First-principles data

Within DD-PBE0 on HSE06 geometries, an Al–Al defect pair (Al_Si–Al_Si) in 3C-silicon carbide (space group F-43m) (3C polytype, charge -1, spin 1/2, about C2v symmetry, nucleus: C with 2 Si at 1.83 Å and 2 Al at 2.01 Å, with the most spin) is found to have a ¹³C isotropic hyperfine parameter a_iso of 21.9 MHz, a ¹³C anisotropic hyperfine parameter b (A∥ = a + 2b) of 35.2 MHz and a N↑ − N↓ in the atom's Voronoi cell of 0.362 electrons.